With r2SCAN, we obtain for Rb2NpPuO6 in No. 225 a mean electron effective mass of 3.80 m_e.
With r2SCAN+rVV10, we obtain for BaSr2Te3 in Immm an electrons per atom (filled shells, Ba 5p) of 6.0, a band centre from the valence band top (filled shells, Ba 5p) of -12.55 eV, an electrons per atom (filled shells, Te 5s) of 1.8, a band centre from the valence band top (filled shells, Te 5s) of -9.56 eV, an electrons per atom (filled shells, Te 5p) of 5.4 and a band centre from the valence band top (filled shells, Te 5p) of -1.18 eV.